DFT results

Cd3HgTe4 (I-42m, #121) | r2SCAN+rVV10 | total magnetic moment per atom: 0.00 μ_B/atom
Ba3Fe2O6 (I4/mmm) | spin-polarised G0W0@HSE06 (with r2SCAN+U's spin-orbit coupling added) | conduction-band-edge exchange splitting ΔE_ex (G₀W₀/HSE06 + SOC): 0.00 eV | G0W0(HSE06) quasiparticle gap including SOC: 3.48 eV | energy of the lowest unoccupied d state above the CBM (G0W0 on HSE06, with SOC): 0.00 eV